First-principles data

According to SevenNet-l3i5 (machine-learned potential), tetragonal La2TiFeO6 (lanthanum titanium iron oxide) (No. 123) has an average volume per atom of 12.5 Å^3/atom.